First-principles data

bare Mo(110), reaction MoO2Cl2 → MoO2Cl* + Cl* at a full inhibitor layer of hexafluoroacetylacetone (enol) (bound by Hhfac → C5HO2F6* + ½ H2; 2.6 per nm²), 1.54 nm² cell
functional: optB88-vdW//r2SCAN+rVV10
remark: not checked against measurements; other bonds change too
reaction energy to the adsorbed products, relative to the separated reactants: -2.10 eV

elementary step *Ti(NH2)I2 → *Ti(HI)(NH)I on the N/Ti-terminated (100) surface of TiN
functional: r2SCAN+rVV10//rev-vdW-DF2
remark: this method puts whole depositions too far uphill
energy of reaction with all species adsorbed separately: 2.39 eV

decomposition of surface-bound CoCl2 to surface-bound CoCl and chlorine adatom on Co(0001)
functional: optB88-vdW//rev-vdW-DF2
remark: this method puts whole depositions too far uphill
energy of reaction with all species adsorbed separately: 0.05 eV

the reaction CH3N(C)CH2CNCH* → CH3N(C)CH2CNC* + H* on Ni(111)
functional: rev-vdW-DF2
remark: not checked against measurements
energy of reaction with all species adsorbed separately: -0.22 eV

cleavage of hydrogen from surface-bound SiH4, with SiH3 and H both staying adsorbed, on Mo5Si3(110) terminated by silicon
functional: optB88-vdW//rev-vdW-DF2
remark: not checked against measurements
energy of reaction with all species adsorbed separately: -0.76 eV

amorphous WO3 with 4.1 OH per nm² (a model of tungsten's native oxide), reaction O-H* + MoO2Cl2 → O-MoO2Cl* + HCl, 1.46 nm² cell
functional: r2SCAN+rVV10
remark: not checked against measurements; one patch of a glass that a learned potential made
ΔE_rxn (separated reactants → separated products, surface annealed): -0.16 eV

the reaction Ru(CH3NC(CH3)NCH2)(Me-amd)* → Ru(Me-amd)* + CH3NC(CH3)NCH2* on Al-terminated RuAl(100), Me-amd: N,N'-dimethylacetamidinate
functional: optB88-vdW//rev-vdW-DF2
remark: this method puts whole depositions too far uphill
energy of reaction with all species adsorbed separately: 0.36 eV

CH3C(O)CHC(CH2)O* dissociation to CH2C(O)CHC(CH2)O* + H* on Si-terminated PtSi(011) (cell axes ordered b < a < c)
functional: optB88-vdW//rev-vdW-DF2
remark: not checked against measurements
energy of reaction with all species adsorbed separately: -0.30 eV

elementary step Al(Me-amd)Cl2* → AlCl2* + Me-amd* on the Al/Rh-terminated RhAl (110) facet, Me-amd: N,N'-dimethylacetamidinate
functional: optB88-vdW//rev-vdW-DF2
remark: this method puts whole depositions too far uphill
energy of reaction with all species adsorbed separately: 0.25 eV

decomposition of surface-bound AlHCl2 to surface-bound AlCl2 and hydrogen adatom on Rh(111)
functional: optB88-vdW//rev-vdW-DF2
remark: this method puts whole depositions too far uphill
energy of reaction with all species adsorbed separately: -0.02 eV

δ-ZnCl2(100) surface, ligand transfer Cl* + H(Me2amd) → Me2amd* + HCl (Me2amd = N,N'-dimethylacetamidinate), which hands Me2amd to a top Zn atom (originally bonded to 4 Cl), A = 1.82 nm² per surface cell
functional: RPBE//r2SCAN+rVV10
remark: not checked against measurements; other bonds change too; the product has a lower form
reaction energy ΔE = E(separated products) − E(separated reactants): 1.51 eV

bare tungsten(110), reaction W(CO)6 → W(CO)5* + CO*, slab cell with a surface area of 1.13 nm²
functional: r2SCAN+rVV10
remark: not checked against measurements; other bonds change too
adsorbed-product state energy with respect to the isolated reactants (with annealing of the surface): -6.15 eV

SiCl2(a) → SiCl(a) + Cl(a) step on the C49-TiSi2(021) slab terminated by Si (bulk cell with a < c < b)
functional: RPBE//rev-vdW-DF2
remark: not checked against measurements
energy of reaction with all species adsorbed separately: -0.56 eV

amorphous SiO2 with 4.1 OH per nm², reaction O-H* + Ru(cymene)(chd) → O-Ru(cymene)(chd·H)* (Ru(cymene)(chd) = (1,3-cyclohexadiene)(p-cymene)ruthenium), 1.45 nm² cell
functional: HSE06-D3(BJ)//r2SCAN+rVV10
remark: not checked against measurements; one patch of a glass that a learned potential made; the slab has a lower form
reaction energy to the adsorbed products, relative to the separated reactants: -1.16 eV

bare wurtzite ZnO(10-10), reaction Hf(NEtMe)4 → Hf(NEtMe)3* + NEtMe* (dissociative adsorption), 1.34 nm² cell
functional: r2SCAN+rVV10
remark: not checked against measurements; charge probably enters the slab's conduction band, so it's sensitive to the k-mesh and method; other bonds change too
reaction energy with the separated reactants as the zero of energy, to the product: -3.52 eV

elementary step SiCl2N(CH3)2* + * → N(CH3)2* + SiCl2* on Si-terminated Mo3Si(110)
functional: optB88-vdW//rev-vdW-DF2
remark: not checked against measurements
energy of reaction with all species adsorbed separately: 0.39 eV

the reaction CCCHO* + O* → CCCO* + OH* on Ru(10-15)
functional: rev-vdW-DF2
remark: not checked against measurements
energy of reaction with all species adsorbed separately: 0.27 eV

OH-terminated amorphous Al2O3 (7.2 OH nm⁻²), reaction C3H7Cl2Si* + H2 → C3H8Cl2Si + H* at a full inhibitor layer of trichloro(propyl)silane (bound by Si(nPr)Cl3 + H* → SiC3H7Cl2* + HCl; 2.7 per nm²), slab cell with a surface area of 1.11 nm²
functional: ωB97M-V//r2SCAN+rVV10
remark: r2SCAN+rVV10 missed its lab check on layers' densities and losses; one patch of a glass that a learned potential made; other bonds change too; the slab has a lower form
reaction energy to the adsorbed products, relative to the separated reactants: 1.22 eV
net reaction energy with reactants and products at infinite separation: 2.25 eV
gaseous product desorption energy: 1.03 eV

the reaction CH2C* → CHC* + H* on Al/Ni-terminated NiAl(110)
functional: rev-vdW-DF2
remark: not checked against measurements
energy of reaction with all species adsorbed separately: 0.18 eV

otherwise clean (2×4)-reconstructed (001) surface of GaP with mixed dimers, reaction CH3* + H* → CH4(g) (recombinative desorption) at the two atoms of one dimer (Ga-CH3 and P-H), lateral cell area of 2.36 nm²
functional: RPBE//r2SCAN+rVV10
remark: not checked against measurements; the surface rearranged as it relaxed
energy change of reaction, final state = separated products: -0.20 eV
reaction energy to the adsorbed products, before desorption: -0.13 eV
ΔE_des of the gaseous product: -0.07 eV

hydroxylated monoclinic ZrO2(-111) facet bearing 4.5 bridging OH groups per square nanometer, reaction BuPO3H2* → BuPO3H2 at a full inhibitor layer of butylphosphonic acid (bound by BuPO3H2 + OH* → PC4H10O3* + H2O; 4.5 per nm²), slab cell with a surface area of 1.33 nm²
functional: HSE06-D3(BJ)//r2SCAN+rVV10
remark: r2SCAN+rVV10 missed its lab check on layers' densities and losses
overall reaction energy to the desorbed, non-interacting products: 2.39 eV

the reaction CH2CC* → CHCC* + H* on Al/Ir-terminated IrAl(110)
functional: optB88-vdW//rev-vdW-DF2
remark: not checked against measurements
energy of reaction with all species adsorbed separately: 0.58 eV

the reaction Al(N(CH3)2)2* → Al(N(CH3)2)* + N(CH3)2* on Al/Sc-terminated Al3Sc(111)
functional: optB88-vdW//rev-vdW-DF2
remark: this method puts whole depositions too far uphill
energy of reaction with all species adsorbed separately: 0.43 eV

reaction Ta((CH3)3CN)(N(CH3)2)3* → Ta(CH3C(CH2)(CH3)N)(N(CH3)2)3* + H* on Si-terminated TaSi2(10-12)
functional: rev-vdW-DF2
remark: this method puts whole depositions too far uphill
energy of reaction with all species adsorbed separately: -0.31 eV